Calculations on SnIrS4 [P63/mmc] with r²SCAN+rVV10 yield a density of 5.99 g/cm^3, an E_compound − E_competing phases of 265 meV atom⁻¹, an energy of cohesion of 4.16 eV per atom and a density of states at the Fermi level of 0.48 per eV per atom.
With DFT-r2SCAN, we obtain for TiNb2Al [R-3m] a net magnetic moment μ of 0.00 Bohr magnetons per atom.
Calculations on FeReF7 [P21] with r²SCAN+U+rVV10 yield a ΔEf of -2.41 eV per atom.
With DFT-r2SCAN, we obtain for Mn3InC [Pm-3m] a density of 7.10 g/cm^3, an E_compound − E_competing phases of -43 meV atom⁻¹, an energy of cohesion of 4.05 eV per atom and a density of states at the Fermi level of 0.47 per eV per atom.
With DFT-r2SCAN, we obtain for Sc2Ge5 [Cmmm] a density of 5.89 g/cm^3, an E_compound − E_competing phases of 144 meV atom⁻¹, an energy of cohesion of 4.29 eV per atom and a density of states at the Fermi level of 0.32 per eV per atom.
With r²SCAN+rVV10, we obtain for GaSn3As5 [Cm] a ΔEf of -0.14 eV per atom.
Calculations on TiMoC2 [R-3m] with DFT-r2SCAN yield a ΔEf of -0.52 eV per atom.
Calculations on MnSc2In2Al3O12 [P-6m2] (compare: mixture) with BEEF-vdW yield an E_f (BEEF-vdW) of -2.620 eV per atom, a σ(ΔEf) over the BEEF-vdW ensemble of 0.313 eV per atom, an ensemble spread of the energy of decomposition into competing phases of 13 meV atom⁻¹ and a proportion of ensemble members predicting it to be more stable than the competing-phase mixture of 1 %.
With r²SCAN+rVV10, we obtain for ScCoBi7 [R3m] a ΔEf of -0.01 eV per atom.
With r²SCAN+rVV10, we obtain for PmP2O6Br [P21] a density of 3.51 g/cm^3 and an E_compound − E_competing phases of 59 meV atom⁻¹.
Calculations on Co2Sb2O5 [P21/c] with r²SCAN+U+rVV10 yield a ΔEf of -1.31 eV per atom.
With DFT-r2SCAN, we obtain for Zr5Co5Bi3 [R3m] a largest local moment of 1.58 μB, a saturation magnetic polarisation Js of 0.09 T, an absolute spin polarisation at the Fermi level of 86 % and a ferromagnetic stabilization energy relative to the lowest competing magnetic order of 13 meV per magnetic atom.